Computed values

In the lab, Co2CrIn (Fm-3m) shows a saturation moment per atom of 0.295 μB (at 4.2 or 5 K). Within r2SCAN, Co2CrIn [Fm-3m] is found to have a largest atomic moment of 2.72 μB, a magnetisation of 0.00 T, a size of the spin polarisation at Fermi level of 0.00 % and a lead of parallel spins over the best other order of -50 meV per magnetic atom.
alpha-SrCr2O4 was studied in HSE06, where its largest atomic moment equals 2.43 μB, its magnetisation equals 0.00 T and its lead of parallel spins over the best other order equals -34 meV per magnetic atom.
Within r²SCAN+rVV10, Fe5Si [P-3m1] is found to have a largest atomic moment of 2.71 μB, a magnetisation of 2.12 T, a size of the spin polarisation at Fermi level of 47 % and a lead of parallel spins over the best other order of 51 meV per magnetic atom.
Sr4ZrRu3O12 [C2/m, monoclinic] was studied in r2SCAN (remark: the magnetic order is undecided), where its largest atomic moment equals 1.14 μB and its magnetisation equals 0.00 T.
Within r2SCAN, LuTiSi [P4/nmm] is found to have a largest atomic moment of 0.65 μB, a magnetisation of 0.10 T, a size of the spin polarisation at Fermi level of 32 % and a lead of parallel spins over the best other order of 15 meV per magnetic atom.
Within r2SCAN, Ba2DyCu2CoO7 [Ima2, orthorhombic] (remark: 4f moments left out) is found to have a largest atomic moment of 2.61 μB, a magnetisation of 0.00 T, a size of the spin polarisation at Fermi level of 0.00 % and a lead of parallel spins over the best other order of -55 meV per magnetic atom.
Experiment gives YMn2O5 (phase not stated) an ordered moment of 3.25 μB (for Mn, 4.2 K, Mn3+ site, helical order, neutron diffraction). Within r²SCAN+U, YMn2O5 [Pbam, orthorhombic] is found to have a largest atomic moment of 3.27 μB, a magnetisation of 0.00 T and a lead of parallel spins over the best other order of -7 meV per magnetic atom.
Within r2SCAN, Hf12TiN7 [R-3, rhombohedral] (remark: the magnetic order is undecided) is found to have a largest atomic moment of 0.56 μB, a magnetisation of 0.00 T, a size of the spin polarisation at Fermi level of 0.00 % and a lead of parallel spins over the best other order of -3.7 meV per magnetic atom.
BaGdO3 [R-3c] was studied in HSE06 (remark: the magnetic order is undecided), where its largest atomic moment equals 6.75 μB, its magnetisation equals 0.83 T and its lead of parallel spins over the best other order equals 38 meV per magnetic atom.
BiTi7Si8O28 [C2] was studied in r²SCAN+U (remark: the magnetic order is undecided), where its largest atomic moment equals 0.74 μB.
Ba2Ru7O18 [P-1, triclinic] was studied in r²SCAN+U, where its largest atomic moment equals 1.42 μB, its magnetisation equals 0.00 T and its lead of parallel spins over the best other order equals -128 meV per magnetic atom.
Ni4Cu5 [P-3m1] was studied in r²SCAN+rVV10 (remark: the magnetic order is undecided), where its largest atomic moment equals 0.82 μB, its magnetisation equals 0.00 T, its size of the spin polarisation at Fermi level equals 0.00 % and its lead of parallel spins over the best other order equals -1 meV per magnetic atom.